Computed values

crystal	symmetry	functional	result
Ga4AlN5	P63mc	r2SCAN meta-GGA	net magnetization 0.00 μB/atom
BaMgHgP₂	P3m1	r2SCAN+rVV10	volume 24.9 Å^3/atom